Calculated properties

NaLiGeO3 [Cm] by r2SCAN -> formation energy -1.97 eV/atom
AgF5 [P21/c] by PBE -> formation energy -0.62 eV/atom
CdCr2O7 [R-3c], no spin by r2SCAN+U -> formation energy -1.59 eV/atom
NiFeO(AsO4) [P-1] by r2SCAN+U -> spin polarisation of a current along its best direction 0.0 %, largest altermagnetic splitting 0.00 eV, mean altermagnetic splitting 0.000 eV
V2BeB3 [P63/mmc] by r2SCAN -> bulk modulus 263 GPa
LiMgGeSe3 [P-31m] by HSEsol -> calculated band gap 2.58 eV
CaLa4MgAg4 [P4/m] by r2SCAN -> formation energy -0.26 eV/atom
LaTe3 [Cmcm] by r2SCAN+rVV10 -> energy given off on taking up O2 6.67 eV per molecule, mass that the first step takes up as O2 3.1 %
Mg(OH)2·H2O [P21] by r2SCAN+rVV10 -> magnetic moment 0.00 μB/atom
NiAs-type CoSb by PBE -> calculated band gap 0.00 eV
Fe2RuCl6 [P-1] by r2SCAN+rVV10 -> largest atomic moment 3.49 μB, magnetisation 0.00 T, lead of parallel spins over the best other order -1 meV per magnetic atom
ZnBe2Pt2S5 [I-4m2] by HSEsol -> formation energy -0.92 eV/atom